According to transition-state theory on ωB97M-V//r²SCAN+rVV10, butanoic acid adsorbed on methylated amorphous SiO2 (a model of SiOCH), with 2.8 Si-CH3 and 1.4 OH per nm² (1.45 nm² cell, gas at 10 Pa) (remark: not checked against measurements; one patch of a glass that a learned potential made; the slab may have a lower form) has a log10 of the equilibrium fractional coverage by the intact molecule at 250 °C, ignoring reactions of -5.2. According to transition-state theory on HSE06-D3(BJ)//r²SCAN+rVV10, tetrakis(ethylmethylamido)hafnium adsorbed on a full inhibitor layer of acetylacetone (enol) (bound by Hacac + OH* → C5H7O2* + H2O; 3.3 per nm²), less one molecule per cell, on amorphous HfO2 with 6.7 OH/nm² (at a gas pressure of 10 Pa, in a 1.19 nm² simulation cell) (remark: not checked against measurements; crowded by its periodic images; one patch of a glass that a learned potential made; with estimated vibrations) has a log10 of the equilibrium fractional coverage by the intact molecule at 250 °C, ignoring reactions of -7.6. At the transition-state theory on rev-vdW-DF2//r²SCAN+rVV10 level, H2O adsorbed on a full inhibitor layer of benzaldehyde (bound by benzaldehyde → C7H5O* + ½ H2; 2.5 per nm²) on clean Ru(0001) (at a gas pressure of 10 Pa, in a 1.57 nm² simulation cell) (remark: r2SCAN+rVV10 missed its lab check on layers' densities and losses; includes a rearrangement of the surface) shows a log10 of the equilibrium fractional coverage by the intact molecule at 250 °C, ignoring reactions of -8.0. At the transition-state theory on optB88-vdW//r²SCAN+rVV10 level, tricarbonyl(trimethylenemethane)ruthenium adsorbed on TiN(111) slab with F adatoms filling all the positions that would continue the N sublattice (at a gas pressure of 10 Pa, in a 0.93 nm² simulation cell) (remark: not checked against measurements) shows a log10 of the equilibrium fractional coverage by the intact molecule at 250 °C, ignoring reactions of -9.0. At the transition-state theory on r²SCAN+rVV10 level, RuO4 adsorbed on a full inhibitor layer of CF3COOH (bound by CF3COOH + NH2* → C2O2F3* + NH3; 3.4 per nm²), less one molecule per cell, on amorphous Si3N4 with 4.3×10¹⁴ cm⁻² NH2 and 4.3×10¹⁴ cm⁻² NH (at a gas pressure of 10 Pa, in a 1.16 nm² simulation cell) (remark: not checked against measurements; one patch of a glass that a learned potential made; the slab has a lower form; with estimated vibrations) shows a log10 of the equilibrium fractional coverage by the intact molecule at 250 °C, ignoring reactions of -6.3. According to transition-state theory on ωB97M-V//r²SCAN+rVV10, H2 adsorbed on a full inhibitor layer of ethanol (bound by EtOH + OH* → C2H5O* + H2O; 5.4 per nm²) on amorphous Al2O3 with 7.2 OH per nm² (1.11 nm² cell, gas at 10 Pa) (remark: r2SCAN+rVV10 missed its lab check on layers' densities and losses; one patch of a glass that a learned potential made; the reference surface relaxed to a lower form; the slab has a lower form) has a log10 of the equilibrium fractional coverage by the intact molecule at 250 °C, ignoring reactions of -8.7. At the transition-state theory on r²SCAN+rVV10 level, isopropoxodimethylaluminium adsorbed on a full inhibitor layer of butanethiol (bound by BuSH → C4H9* + S* + ½ H2; 2.7 per nm²), less one molecule per cell, on clean W(110) (at a gas pressure of 10 Pa, in a 1.48 nm² simulation cell) (remark: not checked against measurements; with estimated vibrations) shows a log10 of the equilibrium fractional coverage by the intact molecule at 250 °C, ignoring reactions of 0.0. According to transition-state theory on rev-vdW-DF2//r²SCAN+rVV10, dicarbonyl(cyclopentadienyl)(ethyl)ruthenium adsorbed on clean Mo(110) (at a gas pressure of 10 Pa, in a 1.12 nm² simulation cell) (remark: this method missed its lab check on desorption) has a log10 of the equilibrium fractional coverage by the intact molecule at 250 °C, ignoring reactions of 0.0. According to transition-state theory on rev-vdW-DF2//r²SCAN+rVV10, methoxo(methyl)bis(methylcyclopentadienyl)hafnium adsorbed on a full inhibitor layer of ethanol (bound by EtOH → C2H5O* + ½ H2; 4.7 per nm²), less one molecule per cell, on clean Cu(111) (at a gas pressure of 10 Pa, in a 1.48 nm² simulation cell) (remark: not checked against measurements; the inhibitors move aside, over an unknown barrier; with estimated vibrations) has a log10 of the equilibrium fractional coverage by the intact molecule at 250 °C, ignoring reactions of -8.3.